DFT (r2SCAN) predicts that a sheet of H2MnO2 (+1% biaxial strain in its plane) (remark: without LO-TO splitting) has a top zone-centre optical mode of 3843 cm-1.

PET-OMAD-S (machine-learned potential) gives Zr2CuSe4 (Fd-3m, no. 227) a volume per atom of 22.4 Å3/atom.